DFT results

| Crystal | Symmetry | Method | Result |
|---|---|---|---|
| monoclinic FeSeBr$_{7}$ | Pc, No. 7 | HSE06 | theoretical smallest valence-to-conduction band separation at the same k-point 2.75 eV |
| CsBiCdCl6 | P312 | HSE06 | theoretical smallest valence-to-conduction band separation at the same k-point 5.11 eV; theoretical energy gap including spin-orbit interaction 3.87 eV; theoretical direct band gap with SOC 3.89 eV |